rev-vdW-DF2 run on the reaction SiClF* → SiCl* + F* on Si-terminated Mo5Si3(110) (remark: this method missed its lab check) finished: activation energy from the adsorbed reactant = 0.85 eV
r2SCAN+rVV10//rev-vdW-DF2 run on reaction Al(iPr-amd)(CH3)2* → Al(CH3)2* + iPr-amd* on Al-terminated θ-CuAl2(001), iPr-amd: N,N'-diisopropylacetamidinate (remark: the same calculation in rev-vdW-DF2 missed its lab check) finished: activation energy from the adsorbed reactant = 0.50 eV, E_a,app (from the gas-phase reactant) = -0.64 eV
rev-vdW-DF2 run on elementary step SiCl2OCH3* + * → CH3O* + SiCl2* on Si-terminated TaSi2(10-12) (remark: this method missed its lab check) finished: activation energy from the adsorbed reactant = 0.40 eV
optB88-vdW//rev-vdW-DF2 run on bond scission of adsorbed CCHCHCHCHC that gives CCHCHCCHC* and H* on rhodium (111) (remark: the same calculation in rev-vdW-DF2 missed its lab check) finished: activation energy from the adsorbed reactant = 0.93 eV